DFT results

Within ωB97M-V//ωB97X-D3(BJ), the gas-phase dissociative electron attachment e⁻ + Hthd → (CH3)2CC(OH)CHC(O)C(CH3)3⁻ + CH3 (parent molecule: 2,2,6,6-tetramethyl-3,5-heptanedione (enol)) (remark: not checked against measurements) is found to have a 0 K thermochemical threshold energy of 1.30 eV. Within ωB97M-V//ωB97X-D3(BJ), gaseous IrCp(PF3) (name: (cyclopentadienyl)(trifluorophosphine)iridium) (remark: not checked against measurements; a ground state's spin is unsure) is found to have a vertical IE of 7.22 eV, an ionization energy (adiabatic) of 6.88 eV, a vertical electron affinity EA_v of 1.33 eV and an electron affinity (adiabatic) of 1.76 eV. Within r²SCAN, a vacancy–Al defect pair (VO–AlGa) in indium gallium zinc oxide (InGaZnO4) [No. 10] (Ga and Zn ordered in rows, charge +2, on the O site with 1 Ga at 1.94 Å and 3 In at 2.21 to 2.23 Å, atom: Al with 4 O at 1.73 to 1.81 Å, part of the defect) is found to have a ground-state partial charge on aluminum from Bader analysis of 2.47 e. Ti randomly substituted for Al in titanium trialuminide (Al3Ti) [No. 139] (D0₂₂ structure, 6.2 defects per 100 lattice sites, i.e. 8% of the Al sublattice) was studied in r²SCAN on PBEsol geometries, where its approximate relative contribution of titanium to the PDOS at E_F equals 92 % and its approximate relative contribution of aluminum to the PDOS at E_F equals 8 %. an O vacancy near the interface of Si4O5N2 on Si(001) (1.3 Å into the amorphous Si4O5N2 from interface 2, at a site bonded to 2 Si, Fermi level at the VBM of Si, against O2 molecules) was studied in r²SCAN (remark: one site in one model; not checked against measurements), where its ΔH_f (q = +2) equals 7.25 eV, its ΔH_f (q = +1) equals 6.88 eV and its ΔH_f (q = 0) equals 5.09 eV. Within r²SCAN, interstitial H in amorphous In-Ga-O with an In/Ga atomic ratio of 1/5 (charge -1, H bonded to an O whose Ga neighbours lie at 1.85 and 1.97 Å, next O at 1.52 Å from the H) (remark: a learned potential made the glass; this method's wavenumbers just missed their lab check) is found to have a harmonic vibrational frequency of the O-H stretch of 2665 cm^-1, a r(O–H) of 1.019 Å and a q_Bader(H) of 0.65 e. Within r²SCAN, tungsten silicide (WSi2) [No. 139] (C11b phase, under uniaxial tensile stress along [110]) (remark: past the first instability in r2SCAN) is found to have a min. W-Si distance at max. stress (neighbors defined at zero strain) of 2.56 Å, a longest W-Si distance at maximum stress among pairs that are neighbours in the undeformed lattice of 3.06 Å, a shortest interatomic distance d(Si–Si) at the highest stress for pairs that were neighbours before straining of 2.54 Å and a d_max(Si–Si) at peak stress over the neighbour pairs of the undeformed lattice of 3.07 Å. the intermediate in the aqueous oxidation of the Si-Sb bond of SiH2(OH)-SbH2 (a cluster model of antimony-doped silicon) by HO2⁻ (3 further explicit waters, etchant at 1 mol/L, multistep oxidation; at this point: adduct) was studied in ωB97M-V/SMD//B3LYP-D4, where its Si-Sb Wiberg bond order (bond to the leaving group) equals 0.59, its IAO charge on the central Si atom equals 1.11 e and its leaving Sb atom charge (IAO) equals -0.25 e. an Ti atom dissolved interstitially in amorphous Ru80P20 (geometry-optimized from the largest cavities, site average) was studied in r²SCAN (remark: this method missed its lab check; a learned potential made the glass; other atoms move most in some hops; single hops understate the barrier to diffusion), where its lowest barrier for a single hop equals 1.74 eV. Within LDA, oxygen-deficient Al-doped rutile TiO2 (2 Ti-site Al and 1 O vacancy in 8 f.u.) (film orientation: (101), biaxial strain: +1%, configuration: lowest-energy found, space group: P1, axes: ideal rutile, single domain, T: 0 K, strain fixed) (remark: the same calculation in r2SCAN+rVV10 missed its lab check; undoped rutile TiO2 comes out much too soft) is found to have a cross-plane relative permittivity ε_r from the D–E chord between ±1 MV/cm of 59.3, a polarisation response to a 1 MV/cm field normal to the film, in the less polarisable sense of 5.09 μC/cm² and an electrostatic energy density stored at 1 MV/cm in the dielectrically stiffer direction along the film normal of 2.50 J/cm³. the clean m-HfO2(-111) surface with an adsorbed Fe_6 cluster (most stable cluster geometry obtained, surface reaction not included) was studied in rev-vdW-DF2 (remark: the same calculation in r2SCAN+rVV10 missed its lab check), where its energy per metal atom referenced to the bulk phase of the metal equals 1.70 eV, its E_b/n relative to isolated gas-phase atoms (positive = bound) equals 3.33 eV, its dissociation energy into adsorbed 4-atom and 2-atom clusters equals 2.17 eV and its dissociation energy into adsorbed 3-atom and 3-atom clusters equals 2.32 eV. the CH2C(C)CH2* + O* → CH2C(C)CH* + OH* step on the (10-15) surface of Ru was studied in harmonic transition-state theory on optB88-vdW//rev-vdW-DF2 (remark: the same calculation in rev-vdW-DF2 missed its lab check on barriers), where its log10 of the forward rate constant in site⁻¹ s⁻¹ at 200 °C and unit coverages equals -7.1, its log10 of the forward rate constant in site⁻¹ s⁻¹ at 300 °C and unit coverages equals -3.5, its log10 of the forward rate constant in site⁻¹ s⁻¹ at 400 °C and unit coverages equals -1.1 and its log10(k_rev/s⁻¹) at 300 °C, per site at unit coverages equals 4.5. Within r²SCAN+rVV10, w-Al0.75Sc0.25N:(Hf,C) with Hf substituting 8.33% of cations and C substituting 8.33% of anions (unstressed, disorder represented by a single Al32Sc12Hf4C4N44 quasirandom cell) (remark: this method missed its lab check) is found to have a k_t^2 of 17.4 %. Within r²SCAN+rVV10, SbMe3 adsorbed on α-cristobalite SiO2(101) with 4.9 single silanols per nm² (coverage 0.61 per nm², intact) is found to have a nearest nonbonded approach of adsorbate Sb to surface H of 2.69 Å and a largest Sb-C bond length change upon adsorption of -0.012 Å. Within PBE0-D3(BJ)/SMD//B3LYP-D4, the aqueous cleavage of the Ge-F bond of [GeF5-F]²⁻ by water (helped by HF) (3 more waters included explicitly, 1 mol dm⁻³ etchant, proceeds dissociatively) (remark: this method missed its lab check; continuum solvation is poor at so high a charge) is found to have an activation free energy at 25 °C (largest rise from the reactants or any earlier minimum) of 79.0 kJ mol⁻¹ and a lg(k/s⁻¹) per bond from Eyring theory at 25 °C and c(etchant) = 1 mol/L of -1.0. acid hydrolysis of the Si–F bond in Si(OH)F2-F by aqueous H3O⁺ (associative pathway, 3 additional explicit waters, etchant concentration 1 mol/L) was studied in r²SCAN-D4/SMD//B3LYP-D4 (remark: this method missed its lab check; the change with temperature is unreliable; probably too high, as the hydronium must stay beside the bond), where its lg(k/s⁻¹) per bond from Eyring theory at 80 °C and c(etchant) = 1 mol/L equals 0.9 and its lg(k/s⁻¹) per bond from Eyring theory at 160 °C and c(etchant) = 1 mol/L equals 1.1. Within optB88-vdW//rev-vdW-DF2, the dissociation step CHCCCH(a) → 2 CHC(a) on IrSi(011) with an outermost Si layer (cell edges b < a < c) (remark: not checked against measurements) is found to have a ΔE_rxn (species adsorbed separately) of 0.72 eV. the gas-phase dissociation SiH2ClBr → SiH2Br + Cl was studied in B2GP-PLYP-D3(BJ)//ωB97X-D3(BJ) (remark: not checked against measurements), where its dissociation energy at 0 K equals 4.60 eV. Within HSE06 on r²SCAN+rVV10 geometries, the 180° domain wall on the (10-10) plane in wurtzite SiC (IDB* boundary on {10-10}, +2% equibiaxial strain ⊥ c) (remark: not checked against measurements; small changes of the gap are unreliable) is found to have a calculated bandgap (of a single domain, on the supercell's k-mesh) of 3.36 eV, a calculated bandgap (with the walls, on the supercell's k-mesh) of 3.28 eV, a VBM shift relative to a single domain of 0.11 eV and a ΔE_c relative to a single domain of 0.03 eV. Sn on Hf's site in 1T-HfS2 [P-3m1] was studied in DD-RSH-CAM (remark: a charge may not be stable), where its minimum stable charge q_min equals -2 e. Within rev-vdW-DF2//r²SCAN+rVV10, the reaction Co(C2H5)2* → Co vacancy + Co(C2H5)2(g) at a top Co atom (originally bonded to 5 Cl) on CoCl2(10-14) facet (surface area of 1.49 nm² per cell) (remark: not checked against measurements; another spin state is close in energy; its electronic state is in doubt) is found to have a desorption energy of the volatile etch product of 2.40 eV. Within r²SCAN, interstitial O at the asymmetric 52.2° grain boundary (3 -4 0)/(2 -11 10) (Σ75) in CsCl-type RuAl (site ranked 16 of 127 from the most stable by a learned potential, 0.75 solute atoms per nm²) is found to have a minimum O-Al internuclear distance of 1.81 Å, a Bader charge on the oxygen solute of -1.47 e and an atomic volume of the O solute (Voronoi) of 11.3 Å^3. NbSn2 [No. 70] (r2SCAN-optimized geometry with lattice parameters a < b < c) was studied in LAK + Boltzmann transport with a constant relaxation time (remark: the same calculation in r2SCAN missed its lab check on Hall coefficients for a constant mean free path; a component's sign depends on the scattering that is assumed), where its ordinary R_H (B ∥ a, B → 0, 295 K) equals -6.23 ×10⁻¹⁰ m³/C, its 295 K ordinary Hall coeff. (low field, B along b, − for electrons, + for holes) equals -6.05 ×10⁻¹⁰ m³/C, its initial slope dρ_H/dB of the ordinary Hall resistivity at 295 K for B ∥ c (negative if electron-like) equals -8.66 ×10⁻¹⁰ m³/C and its direction-averaged ordinary low-field Hall coefficient R_H at 295 K (negative for electrons) equals -6.98 ×10⁻¹⁰ m³/C. Within scalar-relativistic MP2, a pair of neutral Pd atoms in vacuum (lowest electronic state found, unrestricted calculation) (remark: unlike r2SCAN's) is found to have a N_α − N_β at R = 0.8 Å of 2, a N_α − N_β at R = 1.8 Å of 0.00 and a N_α − N_β at R = 2 Å of 0.00.